Calculated properties

r2SCAN+rVV10 predicts that La$_2$TeI$_2$ (R$\bar{3}$m, rhombohedral) has a layer strain when freed of 0.0 %, a layer spacing in the crystal of 10.91 Å and a shortest contact between layers of 4.22 Å. r2SCAN+rVV10 predicts that Ga$_2$MgBr$_2$Cl$_6$ (P$\bar{3}$, trigonal) (remark: The exfoliation energy lies outside the usual range, so it may be wrong) has a layer strain when freed of -0.2 %, a layer spacing in the crystal of 10.58 Å and a shortest contact between layers of 3.86 Å. r2SCAN+rVV10 predicts that TaP2Se6 (R3) has a layer strain when freed of 0.4 %, a layer spacing in the crystal of 6.48 Å and a shortest contact between layers of 3.74 Å. r2SCAN+rVV10 gives Y$_3$N$_2$ (R$\bar{3}$m, rhombohedral) a layer strain when freed of -0.3 %, a layer spacing in the crystal of 8.72 Å and a shortest contact between layers of 3.85 Å. r2SCAN+rVV10 gives Ti2TaSe6 (P-31m) a layer strain when freed of 0.0 %, a layer spacing in the crystal of 6.16 Å and a shortest contact between layers of 3.65 Å. r2SCAN+rVV10 gives Y3TeI7 (P3m1) a layer strain when freed of 0.3 %, a layer spacing in the crystal of 6.91 Å and a shortest contact between layers of 4.19 Å. r2SCAN+rVV10 gives ZrHSeBr (R3m, rhombohedral) a layer strain when freed of 0.0 %, a layer spacing in the crystal of 6.82 Å and a shortest contact between layers of 3.79 Å. r2SCAN+rVV10 gives tantalum disulfide (TaS$_2$) (P$\bar{3}$m1, trigonal) a layer strain when freed of 0.0 %, a layer spacing in the crystal of 5.95 Å and a shortest contact between layers of 3.50 Å.